Calculated properties

At the r²SCAN level, monoclinic HfO$_{2}$, space group P21/c, with La on 6.25% and Nb on 6.25% of cation sites (+2% biaxial strain relative to the polar phase's (001) plane, lowest-energy orientation for this phase, one Hf$_{28}$La$_{2}$Nb$_{2}$O$_{64}$ SQS cell) (remark: not checked against measurements) shows a computed band-gap energy (counting any defect levels) of 3.4 eV.
According to r²SCAN+rVV10, antipolar orthorhombic (Pbca) HfO2 with Mo on 12.5% of the cation sites and compensating vacancies on 6.25% of the cation sites (stress-free, one quasi-random Hf26Mo4O64 cell) (remark: not checked against measurements) has a computed band-gap energy (counting any defect levels) of 1.9 eV.